First-principles data

Pb4SnSe2Te3 in R3m; GFN1-xTB (tight binding); modulus of rigidity (Hill average): 50.60 GPa; Young's modulus (Voigt–Reuss–Hill average): 129.6 GPa; C11: 167.3 GPa; C12: 40.60 GPa; C13: 87.18 GPa; C33: 122.8 GPa
AgYS2 in P2/m; WC (remark: doubtful: it includes the strain energy of another functional's geometry); formation energy: -1.4 eV/atom
AlInScZr in I4/mmm; vdW-DF3-opt2; calculated bandgap: 0.0 eV
RbFr2H3 in I4/mmm, -1% isotropic strain within the (100) plane; DFT-PBEsol; ΔE vs. the undeformed cell: 0.420 meV atom⁻¹; average in-plane stress (σxx + σyy)/2 (tensile > 0): -0.232 GPa
ordered SrSn2Sb0.5As1.5 in Cm; DFT-PBEsol; volume: 28 Å³/atom
Heusler MnRh2Ge in Fm-3m; DFT-PBEsol; formation energy: -0.4 eV/atom
Ca2SrNAs in P4/mmm, constrained to the SrCa2NSb lattice; DFT-HSE06; calculated smallest direct gap: 0.999 eV
ZnNaCsO2 in C2/c; r²SCAN+D3(BJ)-ATM; formation energy: -1.5 eV/atom
anti-La2O3-type Mg3N2; revTPSS; volume: 12 Å³/atom
GaZnY in P63mc; DFT-PBEsol; formation energy: -0.6 eV/atom
PbCd2ZnSe4 in Pm; SevenNet-0 (machine-learned potential); bulk modulus B0: 41 GPa
W4TaHf in Cmmm; LAK; DOS within ~0.2 eV of EF: 0.639 states/eV per atom